DFT results

[rev-vdW-DF2] SiH2I2 on Co/Si-terminated CoSi(100) with preadsorbed acac (2.6 nm⁻²), 1.56 nm² cell, acac: acetylacetonate (remark: it may split as it lands): shortest I–Co bond length between adsorbate and surface = 2.58 angstrom, shortest Si–Co bond length between adsorbate and surface = 2.21 angstrom, d_min(Si_ads-Si_surf) = 2.74 angstrom, shortest H–Co bond length between adsorbate and surface = 1.55 angstrom, r_max(I–Si), adsorbate-internal bonds = 2.71 angstrom, r_max(Si–H), adsorbate-internal bonds = 1.82 angstrom